Simulation summary

Compound & Symmetry & Method & Frequency of the lowest Γ-point optical mode (negative values denote imaginary frequencies) [cm^-1] \\
\hline
Sn4PbSi3 & R3m, #160 & HSE06 & 31.96 \\
ordered TaW0.5Mo0.5 & Fm-3m, #225 & LDA & 171.1 \\